Simulation summary

[optB88-vdW] Hf2CSb (space group R-3m), germanium replacing antimony (Ge_Sb), 1/7 substitution: density of states within about 0.4 eV of the Fermi level = 0.525 states/eV per atom
[SOGGA] MnV2Br6 (space group C2/m) (remark: not the ground state; doubtful: the gap is so narrow that the bands may be inverted): hole mass (harmonic mean over directions) = 4.866 m_e
[PBEsol] La2SrS2F4 (space group I4/mmm), tellurium replacing sulfur (Te_S), 1/8 substitution: substitution energy = 1.94 eV
[PET-OMAD-S (machine-learned potential)] Y2MgS3 (space group P-3m1): volume = 19.5 Å³ per atom